Task: estimate the r2SCAN+rVV10 result for bilayer ZrGeTe (remark: this method failed a lab check: work of separation).
Answer: ideal work of separation 0.479 J m⁻²

Task: estimate the r2SCAN+rVV10 with HSE06 band edges result for Pm-3m SrZrO3(100) on P-4m2 CdZnTe2(001) [zincblende (100)].
Answer: ΔEv (film relative to the substrate) -2.39 eV and ΔEc (film relative to the substrate) 0.93 eV